DFT results

r2SCAN gives a Ga atom (bonded to 5 O; 3.37 Å from the defect) at an O vacancy (charge +2; the missing O was bonded to 2 In and 1 Zn; nearest metals Zn at 2.1 Å, In at 2.2 Å, In at 2.4 Å, Ga at 3.1 Å and Ga at 3.4 Å) in amorphous InGaZnO4 (remark: not checked against measurements; a learned potential made the glass; without the cell's charged background, about 0.2 eV higher per unit of positive charge; with the core hole its sign may differ) an initial-state Ga 1s binding-energy shift (relative to its element's mean in the defect-free film) of 0.01 eV and an initial-state Ga 1s binding-energy shift (relative to the same atom without the defect) of 0.11 eV.